Formula; Symmetry; System; Theory; Remark; Result
rhombohedral MgTiN2; R-3m; (11-20) face, 4.5 Å film; DFT (LDA); doubtful: it includes the strain energy of another functional's geometry; E_surf 3.17 J/m²
TiMo2AlC2 MAX phase; -; -; DFT-HSE06; -; electronic density of states near the Fermi level (within about 0.4 eV) 0.347 states/eV per atom
rhombohedral Ir4Ni; R-3m; (10-11) face, 4.6 Å film; DFT-r2SCAN; -; calculated electronic band gap 0.00 eV
cubic HfTaFe4; F-43m; -; MACE-MPA-0 (machine-learned potential); -; formation energy -0.27 eV per atom